Calculated properties

Within SOGGA, FePt<sub>2</sub>Zn in P4/mmm (+2.4% biaxial strain in the (001) plane) is found to have a volume of 13.8 Å³/atom.

Within GGA-PBEsol, Cs2RbKCd4Sb4 in C2/m is found to have a volume of 37.1 Å³/atom.

Within vdW-DF-C09, Pt<sub>3</sub>Ni<sub>2</sub>CuAl<sub>6</sub> in Cmmm is found to have a formation energy of -0.70 eV/atom.

Within BEEF-vdW, RbMnBi in P4/nmm is found to have a net magnetic moment of 0.00 μB/atom.

Co<sub>5</sub>Ti<sub>6</sub> in Immm (on the lattice of Co5Al6) was studied in r²SCAN, where its elastic Debye temperature equals 402.3 K.

Cu<sub>2</sub>CdSiTe<sub>4</sub> in Ama2 (+6.75% shear strain between [100] and [010]) was studied in GGA-PBEsol (remark: doubtful: the gap is so narrow that the bands may be inverted), where its hole mass (harmonic mean over directions) equals 0.123 m_e.

Within MACE-MPA-0 (machine-learned potential), NaHgSe in C2/m (remark: doubtful: it relaxed to a cell whose proportions differ from the given one's by over 8%; without LO-TO splitting) is found to have a highest zone-center phonon frequency of 229 cm-1.

Within HSE, Cs<sub>2</sub>HfBr<sub>5</sub>I in I4mm (-1% biaxial strain in the (110) plane) (remark: doubtful) is found to have a mean electron effective mass of 1.50 m_e.

Within OFR2, Co<sub>2</sub>PtPdSi<sub>2</sub> in P-4m2 is found to have a density of states within about 0.2 eV of the Fermi level of 0.544 states/eV per atom.

Mo<sub>4</sub>W<sub>5</sub> in P-3m1 was studied in r²SCAN, where its density equals 15.24 g/cm³, its mean distance to the nearest neighbour equals 2.729 Å, its lattice constant a equals 4.474 Å, its lattice constant c equals 8.191 Å and its mean distance from the Mo site to its 14 nearest neighbours equals 2.918 Å.

Within r²SCAN+D3(BJ), HgBr<sub>2</sub> in Cmc2<sub>1</sub> (at 1.5 GPa) (remark: doubtful) is found to have a change in volume of -9.498 %.

ScGaNb<sub>2</sub>O<sub>8</sub> in P-1 was studied in r²SCAN, where its volume equals 11.2 Å³/atom.

Mg<sub>2</sub>GeSiN<sub>4</sub> in I-4 was studied in PET-OMAD-S (machine-learned potential), where its formation energy equals -0.98 eV/atom.

Within r²SCAN, Lu<sub>2</sub>Pd<sub>5</sub>B<sub>4</sub> in Fmmm is found to have a density of 10.38 g/cm³, a mean distance to the nearest neighbour of 2.169 Å, a lattice constant a of 5.344 Å, a lattice constant b of 9.238 Å, a lattice constant c of 11.99 Å and a mean distance from the Pd site to its 4 nearest neighbours of 2.387 Å.

Within LDA, Si in Ia-3 (+2.4% uniaxial strain along [001]) is found to have an energy relative to the unstrained cell of 5.390 meV/atom and a uniaxial stress, positive in tension of 4.084 GPa.

Within GGA-PBEsol, Cd<sub>2</sub>Mg<sub>4</sub>S<sub>5</sub>Se in P3m1 is found to have a volume of 23.8 Å³/atom.